Simulation summary

CaIr<sub>2</sub>NbTi (I-4m2) by DFT (PBEsol) → resistivity times mean free path, ρλ (in the basal plane) 18.61 10⁻¹⁶ Ω m², resistivity times mean free path, ρλ (along c) 15.68 10⁻¹⁶ Ω m², Poisson's ratio (Hill average) 0.358, longitudinal speed of sound in a polycrystal 4.732 km/s, transverse speed of sound in a polycrystal 2.226 km/s, elastic Debye temperature 276.5 K
CaLa<sub>2</sub>Zn (P4mm) by DFT (r2SCAN) → resistivity times mean free path, ρλ (in the basal plane) 12.69 10⁻¹⁶ Ω m², resistivity times mean free path, ρλ (along c) 19.03 10⁻¹⁶ Ω m²
HfIr2In (P4/mmm) by DFT (r2SCAN) → resistivity times mean free path, ρλ (in the basal plane) 56.95 10⁻¹⁶ Ω m², resistivity times mean free path, ρλ (along c) 6.561 10⁻¹⁶ Ω m²
BaZnAl3 (I-4m2) by DFT (PBEsol) → resistivity times mean free path, ρλ (in the basal plane) 16.60 10⁻¹⁶ Ω m², resistivity times mean free path, ρλ (along c) 19.52 10⁻¹⁶ Ω m², Poisson's ratio (Hill average) 0.242, longitudinal speed of sound in a polycrystal 4.892 km/s, transverse speed of sound in a polycrystal 2.853 km/s, elastic Debye temperature 334.3 K
BaIn<sub>2</sub>Sb (P4mm) by AM05 → resistivity times mean free path, ρλ (in the basal plane) 28.74 10⁻¹⁶ Ω m², resistivity times mean free path, ρλ (along c) 238.7 10⁻¹⁶ Ω m²
AgCu<sub>2</sub>Ni (I-4m2) by r²SCAN+rVV10 → resistivity times mean free path, ρλ (in the basal plane) 8.928 10⁻¹⁶ Ω m², resistivity times mean free path, ρλ (along c) 7.925 10⁻¹⁶ Ω m²
C<sub>2</sub>HfNZr<sub>2</sub> (P-3m1) by DFT (PBEsol) → resistivity times mean free path, ρλ (in the basal plane) 13.44 10⁻¹⁶ Ω m², resistivity times mean free path, ρλ (along c) 21.21 10⁻¹⁶ Ω m², Poisson's ratio (Hill average) 0.197, longitudinal speed of sound in a polycrystal 7.495 km/s, transverse speed of sound in a polycrystal 4.603 km/s, elastic Debye temperature 655.7 K
CuTa (P-6m2) by DFT-LDA → resistivity times mean free path, ρλ (in the basal plane) 8.764 10⁻¹⁶ Ω m², resistivity times mean free path, ρλ (along c) 9.595 10⁻¹⁶ Ω m²
AsLa<sub>2</sub>Pd<sub>2</sub>Sn (P-6m2) by DFT (PBEsol) → resistivity times mean free path, ρλ (in the basal plane) 24.03 10⁻¹⁶ Ω m², resistivity times mean free path, ρλ (along c) 25.15 10⁻¹⁶ Ω m², Poisson's ratio (Hill average) 0.336, longitudinal speed of sound in a polycrystal 4.048 km/s, transverse speed of sound in a polycrystal 2.011 km/s, elastic Debye temperature 235.0 K
AsMo (P-6m2), -1% uniaxial strain along [0001] by DFT (r2SCAN) → resistivity times mean free path, ρλ (in the basal plane) 14.18 10⁻¹⁶ Ω m², resistivity times mean free path, ρλ (along c) 10.52 10⁻¹⁶ Ω m², energy relative to the unstrained cell 1.620 meV/atom, uniaxial stress, positive in tension -3.245 GPa
As<sub>2</sub>CaIrRu (I-4m2) by DFT (PBEsol) → resistivity times mean free path, ρλ (in the basal plane) 21.42 10⁻¹⁶ Ω m², resistivity times mean free path, ρλ (along c) 11.80 10⁻¹⁶ Ω m², Poisson's ratio (Hill average) 0.295, longitudinal speed of sound in a polycrystal 3.634 km/s, transverse speed of sound in a polycrystal 1.960 km/s, elastic Debye temperature 248.5 K
Ti2Ru3Ni (R-3m) by DFT (PBEsol) → resistivity times mean free path, ρλ (in the basal plane) 9.227 10⁻¹⁶ Ω m², resistivity times mean free path, ρλ (along c) 10.26 10⁻¹⁶ Ω m², Poisson's ratio (Hill average) 0.347, longitudinal speed of sound in a polycrystal 6.216 km/s, transverse speed of sound in a polycrystal 3.006 km/s, elastic Debye temperature 415.7 K
CLa<sub>3</sub> (R-3m), on the lattice of Y3C by DFT (PBEsol) → resistivity times mean free path, ρλ (in the basal plane) 12.50 10⁻¹⁶ Ω m², resistivity times mean free path, ρλ (along c) 11.14 10⁻¹⁶ Ω m²
CdCuZn<sub>2</sub> (P4/mmm) by DFT (PBEsol) → resistivity times mean free path, ρλ (in the basal plane) 10.23 10⁻¹⁶ Ω m², resistivity times mean free path, ρλ (along c) 11.81 10⁻¹⁶ Ω m², Poisson's ratio (Hill average) 0.380
BaCd<sub>2</sub>Sb (P4mm), on the lattice of BaIn2Sb by AM05 → resistivity times mean free path, ρλ (in the basal plane) 25.34 10⁻¹⁶ Ω m², resistivity times mean free path, ρλ (along c) 33.60 10⁻¹⁶ Ω m²
TiPd2Cd (P4/mmm) by DFT (PBEsol) → resistivity times mean free path, ρλ (in the basal plane) 10.17 10⁻¹⁶ Ω m², resistivity times mean free path, ρλ (along c) 9.438 10⁻¹⁶ Ω m²
CuMgSc (I4mm) by DFT (r2SCAN) → resistivity times mean free path, ρλ (in the basal plane) 10.39 10⁻¹⁶ Ω m², resistivity times mean free path, ρλ (along c) 9.378 10⁻¹⁶ Ω m²
LaS<sub>2</sub>Sc (P4/mmm) by DFT (r2SCAN) → resistivity times mean free path, ρλ (in the basal plane) 10.79 10⁻¹⁶ Ω m², resistivity times mean free path, ρλ (along c) 10.17 10⁻¹⁶ Ω m²
AgLaPt (P4/nmm) by DFT (PBEsol) → resistivity times mean free path, ρλ (in the basal plane) 16.12 10⁻¹⁶ Ω m², resistivity times mean free path, ρλ (along c) 16.63 10⁻¹⁶ Ω m², Poisson's ratio (Hill average) 0.331, longitudinal speed of sound in a polycrystal 3.656 km/s, transverse speed of sound in a polycrystal 1.838 km/s, elastic Debye temperature 219.5 K
HfZr<sub>2</sub> (P-6m2) by DFT (PBEsol) → resistivity times mean free path, ρλ (in the basal plane) 11.45 10⁻¹⁶ Ω m², resistivity times mean free path, ρλ (along c) 13.47 10⁻¹⁶ Ω m²
Sr2PtCuAs2 (P-6m2) by DFT (PBEsol) → resistivity times mean free path, ρλ (in the basal plane) 18.34 10⁻¹⁶ Ω m², resistivity times mean free path, ρλ (along c) 188.6 10⁻¹⁶ Ω m², Poisson's ratio (Hill average) 0.280, longitudinal speed of sound in a polycrystal 4.140 km/s, transverse speed of sound in a polycrystal 2.290 km/s, elastic Debye temperature 269.0 K
CuP<sub>2</sub>Y (I-4m2) by DFT (r2SCAN) → resistivity times mean free path, ρλ (in the basal plane) 27.13 10⁻¹⁶ Ω m², resistivity times mean free path, ρλ (along c) 28.53 10⁻¹⁶ Ω m²
AgCuZr<sub>4</sub> (P4/mmm) by DFT (PBEsol) → resistivity times mean free path, ρλ (in the basal plane) 15.26 10⁻¹⁶ Ω m², resistivity times mean free path, ρλ (along c) 22.79 10⁻¹⁶ Ω m², Poisson's ratio (Hill average) 0.333, longitudinal speed of sound in a polycrystal 4.786 km/s, transverse speed of sound in a polycrystal 2.392 km/s, elastic Debye temperature 296.2 K
gamma''-NbNi<sub>3</sub> by DFT (r2SCAN) → resistivity times mean free path, ρλ (in the basal plane) 11.85 10⁻¹⁶ Ω m², resistivity times mean free path, ρλ (along c) 17.85 10⁻¹⁶ Ω m²